Simulation summary

At the vdW-DF3-opt2 level, Au2 La1 Ni1 in Cmcm shows a N(E) within ~0.2 eV of EF of 0.524 states/eV per atom. According to MACE-MPA-0 (machine-learned potential), Br5 Cl1 O6 Os3 in Fmm2 (remark: doubtful: it includes the strain energy of another functional's geometry) has a formation enthalpy of -0.87 eV per atom. According to r2SCAN, the V_In× defect (4-fold site) in Ba2In2O5 (barium indium oxide) in Pmm2 (supercell of 36 atoms) (remark: doubtful: a reported test of magnetic order or of stability may not show what is said of it) has an avg. 1NN radial relaxation around the defect (+ outward, − inward) of 0.876 Å and a greatest distance moved by any host atom of 1.735 Å. At the HSEsol level, Br6 Mn1 V2 in C2/m (remark: not the ground state) shows a theoretical maximum gap around the Fermi energy of 3.275 eV, a theoretical E_gap (HOMO-LUMO) of 3.275 eV and a highest spin magnetic moment among all atomic sites of 4.660 Bohr magnetons. According to r2SCAN+SOC, the V_Ca× defect in Ca3 N8 Ta3 Zr1 in R-3m (supercell of 30 atoms) has a N(E) within ~0.4 eV of EF of 0.010 states/eV per atom. According to MS-PBEl, the (11-20) surface of B5PAs3Sb in R3m (6.8 Å film) has an electron affinity (EA) of 4.58 eV. According to PBEsol, the (110) monoclinic V6C5 surface in C2/m (4.2 Å slab) has a vacuum work function of 3.43 eV. According to vdW-DF3-opt1, Cu1 Ga1 La1 in P31m has a N(E) within ~0.4 eV of EF of 0.611 states/eV per atom. At the r2SCAN level, InBi3SSeTe4 in Cm shows a me* of 0.28 m_e. According to r2SCAN, the Ru_Ir defect in Ir2 Ta1 Ti5 in P-4m2 (1 out of 8) has a unit-cell edge length a of 5.029 Å, a lattice constant c of 5.003 Å, an average of the 12 shortest interatomic distances from the doping site of 2.808 Å and a relative change in volume per atom of 0.044 %. According to HSE06, the (010) Ba2 Bi1 Cu2 S5 surface in C2/m (6.0 Å slab) has a N(E) within ~0.2 eV of EF of 0.421 states/eV per atom. According to LDA, the (110) Ir4 Ti4 Zr5 surface in I4/m (7.5 Å slab) has a N(E) within ~0.2 eV of EF of 1.447 states/eV per atom. At the PBEsol level, a film with its surfaces parallel to the (10-10) planes of Cr2 Ti1 (≈8 Å thick, Cr → Fe substitution at the outermost Cr sites) shows a net spin moment of 0.07 μB/atom. According to HSE06, the Ce_V defect in Sr3V2O8 (strontium orthovanadate) in R-3m (1 out of 4) (remark: doubtful: differences from other cells or methods may come from unequal k-meshes, smearings or other settings) has a theoretical maximum gap around the Fermi energy of 2.401 eV, a total spin magnetic moment of the cell of 0.500 Bohr magnetons and a highest spin magnetic moment among all atomic sites of 0.142 Bohr magnetons. In experiments on undoped Sr3V2O8 (rhombohedral, R-3m), the optical gap is 3.85 eV (fundamental absorption boundary, optical absorption). According to r2SCAN+rVV10, the Ba_i× defect in Ba4 Ni1 in Fdd2 (30-site supercell, μ_Ni at the Ni-rich limit) (remark: doubtful: it includes the strain energy of another functional's geometry) has a defect formation enthalpy ΔHf of 1.16 eV. At the LDA level, a zinc substitutional on boron in Mg3BN3 (magnesium boron nitride) in P4/mmm (substituted fraction x = 1/8) (remark: doubtful: a missing or small moment may come from starting with too little spin, or none) shows a total spin magnetic moment of the cell of 0.333 Bohr magnetons and a highest spin magnetic moment among all atomic sites of 0.050 Bohr magnetons.